Computed values

Calculations on SrPt3O6 in No. 65 with DFT-PBEsol yield a formation energy of -1.08 eV/atom. With PET-OMAD-S (machine-learned potential), we obtain for a nanosheet of MoO3 (biaxially strained in plane by +0.8%) an energy relative to the unstrained cell of 1.093 meV/atom and a mean in-plane stress, positive in tension of 1.202 N/m.